DFT results

crystal & symmetry & system & functional & remark & result & experimental value \\
\hline
CO$_2$ & Cmce, No. 64 & under 2 GPa & DFT (r2SCAN) & - & directionally averaged hole effective mass (harmonic mean) 2.330 m0 & - \\
Ca3SeO6 & R-3 & - & SCAN+rVV10 & - & directionally averaged hole effective mass (harmonic mean) 2.295 m0 & - \\
RhCsS$_2$ & R3m, No. 160 & - & rVV10 & - & directionally averaged hole effective mass (harmonic mean) 1.260 m0 & - \\
C$_6$H$_2$Br$_2$N$_2$O & P2$_1$2$_1$2$_1$, No. 19 & - & HSE06+D3(BJ) & doubtful & directionally averaged hole effective mass (harmonic mean) 4.847 m0 & - \\
C$_2$H$_6$Zn & P2$_1$/c, No. 14 & under 2 GPa & rVV10 & doubtful & directionally averaged hole effective mass (harmonic mean) 1.926 m0 & - \\
GaAuTe$_2$ & I-42d, No. 122 & - & hybrid DFT (HSE06) & doubtful: the gap is so narrow that the bands may be inverted & directionally averaged hole effective mass (harmonic mean) 0.062 m0 & - \\
chalcopyrite CuAlS2 & I-42d & -1% biaxial strain in the (001) plane & DFT-PBEsol & - & directionally averaged hole effective mass (harmonic mean) 0.658 m0; total energy per atom referenced to zero strain 1.185 meV per atom; mean biaxial stress (tension positive) -0.994 GPa & unstrained CuAlS2 (I-42d): hole mass 1.1 m_e (single crystal, heavy holes, topmost valence band V1, from exciton translation mass 1.0-1.3, exciton reflectivity analysis) \\
NbGaBa$_2$O$_6$ & P4/mmm, No. 123 & [100] axis strained uniaxially by -2.4% & DFT-PBEsol & doubtful & directionally averaged hole effective mass (harmonic mean) 1.417 m0 & - \\
SnAlAuSe$_4$ & I-4, No. 82 & - & DFT (r2SCAN) & doubtful & directionally averaged hole effective mass (harmonic mean) 0.623 m0 & - \\
SnHgNa$_2$SSe$_3$ & Cm, No. 8 & - & hybrid DFT (HSE06) & doubtful & directionally averaged hole effective mass (harmonic mean) 1.010 m0 & - \\
C$_6$H$_6$Al$_2$F$_2$O$_4$ & P-1, No. 2 & - & r2SCAN+D4 & doubtful & directionally averaged hole effective mass (harmonic mean) 1.790 m0 & - \\
β-tridymite SiO$_2$ & P6$_3$/mmc, No. 194 & +0.75% shear deformation between [11-20] and [0001] & DFT (r2SCAN) & doubtful & directionally averaged hole effective mass (harmonic mean) 1.471 m0 & - \\